Calculated properties

Within CHGNet 0.3.0 (machine-learned potential), antiperovskite Ni$_{3}$ZnC ((001) biaxial strain, ε = -0.8%) is found to have an energy relative to the unstrained cell of 1.191 meV/atom and a mean in-plane stress, positive in tension of -2.182 GPa.
Mg$_{2}$ScTaO$_{6}$ (R3, rhombohedral) ((0001) biaxial strain, ε = -0.75%) was studied in r2SCAN+rVV10, where its energy relative to the unstrained cell equals 1.434 meV/atom and its mean in-plane stress, positive in tension equals -2.832 GPa.
Rb2ZrCl6 (R-3) (+3.6% biaxial strain in the (11-20) plane, other dimensions held) was studied in PET-MAD-S 1.6+D3(BJ) (machine-learned potential), where its energy relative to the unstrained cell equals 6.607 meV/atom and its mean in-plane stress, positive in tension equals 0.884 GPa.
Within r2SCAN, α-cristobalite germanium oxide (+3% (110) biaxial strain, out-of-plane dimension fixed) is found to have an energy relative to the unstrained cell of 3.998 meV/atom and a mean in-plane stress, positive in tension of 1.382 GPa.
ilmenite-type zinc metagermanate (+2.4% (0001) biaxial strain, out-of-plane dimension fixed) was studied in PET-OMat-S (machine-learned potential), where its energy relative to the unstrained cell equals 16.14 meV/atom and its mean in-plane stress, positive in tension equals 9.894 GPa.
Within HSE06, TaAu (P4/nmm, tetragonal) (-2.4% uniaxial deformation along [100]) (remark: doubtful) is found to have an energy relative to the unstrained cell of 7.239 meV/atom.
Si$_{5}$C$_{3}$ (R3m, rhombohedral) (+2% uniaxial deformation along [0001]) was studied in PBEsol (remark: doubtful), where its energy relative to the unstrained cell equals 2.988 meV/atom.
LaAgOSe (P4/nmm, tetragonal) (-2% uniaxial deformation along [001]) was studied in PBEsol, where its energy relative to the unstrained cell equals 1.416 meV/atom and its uniaxial stress, positive in tension equals -1.170 GPa.
monoclinic Mg2BeHgZn2Te6 (C2) (+4.5% shear strain between [100] and [010]) was studied in r2SCAN, where its energy relative to the unstrained cell equals 4.779 meV/atom and its shear stress equals 1.128 GPa.
CuPN$_{2}$ (I$\bar{4}$2d, tetragonal) (+1.6% uniaxial deformation along [001]) was studied in AM05, where its energy relative to the unstrained cell equals 1.590 meV/atom and its uniaxial stress, positive in tension equals 3.407 GPa.
CaHOF (R3m, rhombohedral) ((0001) biaxial strain, ε = +0.8%) was studied in WC, where its energy relative to the unstrained cell equals 0.636 meV/atom and its mean in-plane stress, positive in tension equals 1.006 GPa.
HfO2 (P42/nmc) (-2.4% biaxial strain in the (100) plane) was studied in rev-vdW-DF2, where its energy relative to the unstrained cell equals 13.95 meV/atom and its mean in-plane stress, positive in tension equals -8.331 GPa.